Simulation summary

When dissolved Ir in RhAl (Pm-3m) (rich limits set by the pure elements or spontaneous vacancies, ignoring other compounds) is calculated with PBEsol on r2SCAN geometries (remark: the same calculation in r2SCAN missed its lab check), the Rh-rich equilibrium activation enthalpy of diffusion via V_Rh, with its most stable site as the zero of energy is 6.11 eV and the equilibrium Ea for Rh-vacancy-assisted diffusion from the ground-state site, Al-rich is 4.17 eV.